Calculated properties

r2SCAN run on CeRh₂Au [P4/mmm], (111) face finished: work function = 3.65 eV
PBEsol run on CuCoO2 [P63/mmc] finished: shear modulus = 72 GPa, Young's modulus = 193 GPa
r2SCAN run on Mg₄Ag₃Tl [P4/mmm] finished: volume = 19.5 Å³/atom
r2SCAN+rVV10 run on Bi₃Te [Pmm2] finished: formation energy = -0.03 eV/atom
optB86b-vdW run on Pb₂La₄I₃ [P3̄m1] finished: calculated band gap = 0.00 eV
r2SCAN+rVV10 run on Ca₂Ag₅Zn₅ [Pmmm], neutral zinc vacancy, Zn-rich conditions finished: formation energy = 1.00 eV
r2SCAN, against HSE06's band edges run on pyrochlore-type scandium pyrosilicate, cobalt interstitial finished: defect's donor level, below the conduction-band bottom = 1.35 eV, defect's acceptor level, above the valence-band top = 5.02 eV, defect's deepest level, from the nearer band edge = 2.69 eV
r2SCAN run on Co4Ga3Ge [R-3m] (remark: the magnetic order is undecided) finished: largest atomic moment = 0.87 μB, magnetisation = 0.00 T, size of the spin polarisation at Fermi level = 0.00 %, lead of parallel spins over the best other order = -3 meV per magnetic atom